Ag migration along the Σ5 (210)[001] symmetric tilt grain boundary in fcc Cu
functional: r²SCAN
remark: this method missed its lab check
segregation energy relative to the most stable site in bulk Cu (negative = favourable): -0.59 eV